Simulation summary

aqueous equilibrium [TiCl(OH)(H2O)4]²⁺ + Cl⁻ + H⁺ ⇌ [TiCl2(H2O)4]²⁺ + H2O / ωB97M-V/C-PCM//B3LYP-D4 with no outer waters and a literature proton hydration energy (remark: not checked against measurements, and ωB97M-V/SMD's mean absolute error on binding constants is 8.1 log units) / logarithmic equilibrium constant log K at 25 °C: -12.1
association equilibrium [WO4]²⁻ + C2H5NO2 ⇄ [WO3(C2H4NO2)(OH)]²⁻ in aqueous medium, ligand, in any protonation state: glycinate / PBE0-D3(BJ)/SMD//B3LYP-D4 with 12 explicit outer waters (remark: not checked against measurements, and ωB97M-V/SMD's mean absolute error on binding constants is 1.8 log units) / logarithmic equilibrium constant log K at 25 °C: -3.3
the aqueous equilibrium [Ti(OH)4(H2O)2] + C2H4O2 ⇌ [Ti(C2H3O2)(OH)3(H2O)] + 2 H2O, ligand, in any protonation state: acetate / LC-ωPBE-D3(BJ)/SMD//B3LYP-D4 with no outer waters (remark: not checked against measurements, and ωB97M-V/SMD's mean absolute error on binding constants is 8.1 log units) / logarithmic equilibrium constant log K at 25 °C: 6.9
aqueous-phase ligand exchange between [VOF2(OH)(H2O)2] and HF yielding [VOF3(H2O)2] + H2O / ωB97M-V/C-PCM//B3LYP-D4 with no outer waters (remark: not checked against measurements, and ωB97M-V/SMD's mean absolute error on binding constants is 8.1 log units) / logarithmic equilibrium constant log K at 25 °C: 3.6
[PtCl5(OH)]²⁻ + H⁺ + Cl⁻ ⇌ [PtCl6]²⁻ + H2O in water / ωB97M-V/SMD//B3LYP-D4 with 12 explicit outer waters (remark: not checked against measurements, and ωB97M-V/SMD's mean absolute error on binding constants is 1.8 log units) / logarithmic equilibrium constant log K at 25 °C: 4.8 / standard Gibbs energy of reaction (Δ_rG°) at 25 °C: -27.2 kJ mol⁻¹
aqueous-phase ligand exchange between [Sb(OH)3] and C3H4O4 yielding [Sb(C3H2O4)(OH)(H2O)] + H2O, ligand, in any protonation state: malonate / PBE0-D3(BJ)/SMD//B3LYP-D4 with no outer waters (remark: not checked against measurements, and ωB97M-V/SMD's mean absolute error on binding constants is 8.1 log units) / logarithmic equilibrium constant log K at 25 °C: 0.7
aqueous-phase ligand exchange between [WO2F(OH)(H2O)2] and HF yielding [WO2F2(H2O)2] + H2O / DLPNO-CCSD(T)/CBS//B3LYP-D4 plus ωB97M-V/SMD solvation with no outer waters (remark: not checked against measurements, and ωB97M-V/SMD's mean absolute error on binding constants is 8.1 log units) / logarithmic equilibrium constant log K at 25 °C: 5.1
the aqueous equilibrium [Sn(OH)6]²⁻ + HF ⇌ [SnF(OH)5]²⁻ + H2O / ωB97M-V/C-PCM//B3LYP-D4 with no outer waters (remark: not checked against measurements, and ωB97M-V/SMD's mean absolute error on binding constants is 8.1 log units) / logarithmic equilibrium constant log K at 25 °C: 12.2
aqueous-phase ligand exchange between [Ge(OH)4] and C6H8O7 yielding [Ge(C6H6O7)(OH)2(H2O)] + H2O, ligand, in any protonation state: citrate / PBE0-D3(BJ)/SMD//B3LYP-D4 with no outer waters (remark: not checked against measurements, and ωB97M-V/SMD's mean absolute error on binding constants is 8.1 log units) / logarithmic equilibrium constant log K at 25 °C: -1.3
the aqueous equilibrium [Sn(HO2)(OH)5]²⁻ + H2O2 ⇌ [Sn(HO2)2(OH)4]²⁻ + H2O, ligand, in any protonation state: peroxide / PBE0-D3(BJ)/SMD//B3LYP-D4 with no outer waters (remark: not checked against measurements, and ωB97M-V/SMD's mean absolute error on binding constants is 8.1 log units) / logarithmic equilibrium constant log K at 25 °C: 2.1
aqueous equilibrium [MoO3(OH)]⁻ + H3PO4 + H2O ⇌ [MoO2(HPO4)(OH)(H2O)2]⁻, ligand, in any protonation state: phosphate / PBE0-D3(BJ)/SMD//B3LYP-D4 with 12 explicit outer waters (remark: not checked against measurements, and ωB97M-V/SMD's mean absolute error on binding constants is 1.8 log units) / logarithmic equilibrium constant log K at 25 °C: -2.9
ligand exchange between [SbF2(OH)4]⁻ and HF yielding [SbF3(OH)3]⁻ and H2O in aqueous solution / ωB97M-V/SMD//B3LYP-D4 with 12 explicit outer waters plus a DLPNO-CCSD(T) correction found without them (remark: not checked against measurements, and ωB97M-V/SMD's mean absolute error on binding constants is 1.8 log units) / logarithmic equilibrium constant log K at 25 °C: 3.1
aqueous-phase ligand exchange between [TaO(OH)3(H2O)2] and C6H6O yielding [Ta(C6H5O)(OH)4(H2O)] + H2O, ligand, in any protonation state: phenolate / PBE0-D3(BJ)/SMD//B3LYP-D4 with 12 explicit outer waters (remark: not checked against measurements, and ωB97M-V/SMD's mean absolute error on binding constants is 1.8 log units) / logarithmic equilibrium constant log K at 25 °C: 2.3
complexation of aqueous TaO(OH)3(H2O)2 by C2H4O3 to form Ta(C2H2O3)(OH)3(H2O) plus 2 H2O, ligand, in any protonation state: glycolate / PBE0-D3(BJ)/SMD//B3LYP-D4 with no outer waters (remark: not checked against measurements, and ωB97M-V/SMD's mean absolute error on binding constants is 8.1 log units) / logarithmic equilibrium constant log K at 25 °C: 10.5
aqueous-phase ligand exchange between [Zr(OH)4(H2O)2] and NH2OH yielding [Zr(NH2O)(OH)3(H2O)2] + H2O, ligand, in any protonation state: hydroxylamine / ωB97M-V/SMD//B3LYP-D4 with 12 explicit outer waters (remark: not checked against measurements, and ωB97M-V/SMD's mean absolute error on binding constants is 1.8 log units) / logarithmic equilibrium constant log K at 25 °C: 3.7 / standard Gibbs energy of reaction (Δ_rG°) at 25 °C: -21.1 kJ mol⁻¹
reaction [RuO(H2O)5]²⁺ + NH3 ⇌ [RuO(NH3)(H2O)4]²⁺ + H2O in aqueous solution / ωB97M-V/SMD//B3LYP-D4 with 12 explicit outer waters (remark: not checked against measurements, and ωB97M-V/SMD's mean absolute error on binding constants is 1.8 log units) / logarithmic equilibrium constant log K at 25 °C: 9.0 / standard Gibbs energy of reaction (Δ_rG°) at 25 °C: -51.3 kJ mol⁻¹